| formula | space group | method | remark | highest optical phonon frequency at Γ [cm⁻¹] |
|---|---|---|---|---|
| tetragonal Al5 Sr2 Zn3 | P4̄m2 | PET-MAD-S 1.6 (machine-learned potential) | without LO-TO splitting | 330 |
| monoclinic Al1 In2 N4 Sc1 | C2/m | PET-OMat-S+D3(BJ) (machine-learned potential) | without LO-TO splitting | 615 |